DFT results

[r2SCAN meta-GGA] ScIrSi2 (Pnma): cell volume per atom = 15 Å³/atom